{"compound": "RhCoCu₂Al₆", "space_group": "P3m1", "system": "(112̄0) facet, 8.1 Å thick film", "method": "DFT (PBEsol)", "remark": "doubtful", "DOS within ~0.2 eV of E_F [states/eV per atom]": 0.472}
{"compound": "UCoO4", "space_group": "Imma", "system": "Cr substituting for Co, 1 in 4", "method": "DFT (PBEsol)", "energy of substitution [eV]": -2.48}
{"compound": "Rh₃In₄", "space_group": "R3̄m", "system": "(0001) facet, 7.2 Å thick film", "method": "r²SCAN+SOC", "surface energy γ [J m⁻²]": 1.10}
{"compound": "KLaFe₂O₆", "space_group": "P4/mmm", "method": "DFT-LDA", "DOS within ~0.4 eV of E_F [states/eV per atom]": 0.281, "largest local magnetic moment (spin contribution) [μB]": 2.995}
{"compound": "Ca₂Pd₆As₃", "space_group": "P6̄2m", "method": "r²SCAN+SOC", "remark": "doubtful: it includes the strain energy of another functional's geometry", "ΔE_f [eV atom⁻¹]": -0.77}
{"compound": "Pb₄SnSe₂Te₃", "space_group": "I4mm", "method": "r2SCAN meta-GGA", "harmonic average of the effective mass of holes over crystal directions [mₑ]": 0.161}
{"compound": "Ga6AlSb7", "space_group": "P1", "method": "r2SCAN meta-GGA", "calculated largest energy gap near the Fermi level [eV]": 0.597, "calculated HOMO-LUMO energy gap ΔE_HL [eV]": 0.597}
{"compound": "Bi₃AsS₆", "space_group": "Cmc2₁", "system": "selenium-for-sulfur substitution (next to 1 As and 3 Bi), 1-in-24 replacement", "method": "HSE06 hybrid DFT", "energy of substitution [eV]": -0.20}
{"compound": "GaAl₃B₄CN₇", "space_group": "P1", "system": "far configuration", "method": "r²SCAN+D4", "remark": "doubtful: the cells may differ in a second way, such as a distortion that only some of them made, so their differences needn't come from the stated change", "calculated largest energy gap near the Fermi level [eV]": 2.431, "calculated HOMO-LUMO energy gap ΔE_HL [eV]": 0.000}
{"compound": "TiV3N2", "space_group": "Imma", "method": "r2SCAN meta-GGA", "remark": "doubtful: the cell and its end members may not have kept one structure", "mixing energy relative to Ti₂N and V₂N in the P42/mnm structure [meV atom⁻¹]": 9.536}
{"compound": "Bi₂MoO₆", "space_group": "P4₂/mnm", "system": "vanadium-for-molybdenum substitution, 1-in-4 replacement", "method": "r2SCAN meta-GGA", "energy of substitution [eV]": 0.44}
{"compound": "VPd₆Sb", "space_group": "P4/mmm", "method": "PBEsol+DMFT", "long-time d-shell moment in the paramagnet (maximum over sites) [μB]": 1.927, "highest instantaneous on-site magnetic moment of the d electrons [μB]": 2.536}
{"compound": "Sr₂Au₃Ag", "space_group": "Cm", "system": "(010) facet, 9.4 Å thick film", "method": "v2-sregTM", "workfunction [eV]": 3.47}
{"compound": "ScCuGe", "space_group": "P-62m", "system": "(10-10) surface, 5.6 Å film", "method": "vdW-DF", "calculated E_gap [eV]": 0.00}
{"compound": "HfRu₃C", "space_group": "Pm3̄m", "system": "zirconium-for-hafnium substitution, 1-in-8 replacement", "method": "r²SCAN+SOC", "energy of substitution [eV]": 0.12}
{"compound": "FeIr₂Rh", "space_group": "I4/mmm", "method": "DFT (PBEsol)", "ΔE_f [eV atom⁻¹]": -0.04}
{"compound": "Pd₂Te", "system": "(001)-oriented film, with a thickness of about 12 Å", "method": "HSE06 hybrid DFT", "calculated E_gap [eV]": 0.00}
{"compound": "ordered W₀.₅Mo₀.₅S₁.₅Se₀.₅", "system": "2D slab", "method": "rev-vdW-DF2", "remark": "doubtful", "electron affinity χ [eV]": 4.32}
{"compound": "wolframite-type magnesium tungstate", "space_group": "P2/c", "system": "(001) facet, 9.9 Å thick film", "method": "LAK", "electron affinity χ [eV]": 3.84}
{"compound": "V₅Rh₄Pd", "space_group": "P4/mmm", "method": "DFT-LDA", "remark": "doubtful: it includes the strain energy of another functional's geometry", "ΔE_f [eV atom⁻¹]": -0.32}
{"compound": "LaZnSi", "space_group": "I4₁md", "system": "neutral vacancy on the silicon sublattice, supercell of 30 atoms", "method": "r2SCAN meta-GGA", "DOS within ~0.4 eV of E_F [states/eV per atom]": 0.599}
{"compound": "Ba₂PbF₆", "space_group": "Immm", "system": "(001) facet, 19.2 Å thick film", "method": "DFT (PBEsol)", "IP [eV]": 5.23}
{"compound": "YScAg₄", "space_group": "Cmmm", "method": "DFT (PBEsol)", "frequency of the lowest Γ-point optical mode (negative values denote imaginary frequencies) [cm⁻¹]": 22.52}
{"compound": "IrAsTe", "space_group": "Pca2₁", "system": "(010) facet, 18.5 Å thick film", "method": "HSE06 hybrid DFT", "IP [eV]": 5.31}
{"compound": "MnGa₃", "space_group": "P4₂/mnm", "method": "MVS", "total magnetic moment per atom [μ_B/atom]": 0.25}
{"compound": "PbAlO3", "space_group": "Pm-3m", "method": "rSCAN", "DOS within ~0.4 eV of E_F [states/eV per atom]": 0.535}
{"compound": "Zr₂CoGe", "space_group": "P2₁/m", "system": "(001) facet, 20.6 Å thick film", "method": "HSE06 hybrid DFT", "workfunction [eV]": 2.87}
{"compound": "TiFeP", "space_group": "P6̄2m", "method": "r2SCAN meta-GGA", "lattice parameter along the a axis [Å]": 5.931, "c-axis length [Å]": 3.559, "ρ_calc [g/cm³]": 6.189, "mean nearest-neighbour (NN) spacing [Å]": 2.358, "mean bond length at the P site for 9-fold coordination [Å]": 2.413}
{"compound": "Ta₂VC₂", "space_group": "R3̄m", "system": "(112̄0) facet, 4.6 Å thick film", "method": "HISS+SOC", "calculated E_gap [eV]": 0.00}
{"compound": "Ta₂Ti₃WRu₆", "space_group": "Immm", "method": "HSE06 hybrid DFT", "calculated E_gap [eV]": 0.00}
{"compound": "Nb3Cu2", "space_group": "I4/mmm", "system": "(110) surface, 9.2 Å film", "method": "r2SCAN meta-GGA", "mean nearest-neighbour (NN) spacing [Å]": 2.642, "film thickness t from the outermost nuclear positions [Å]": 6.966, "shortest nearest-neighbor distance [Å]": 2.571}
{"compound": "ordered Mg₀.₂₅Hg₀.₇₅Se₀.₂₅Te₀.₇₅", "space_group": "R3m", "system": "(112̄0) facet, 11.3 Å thick film", "method": "DFT (PBEsol)", "surface energy γ [J m⁻²]": 0.21}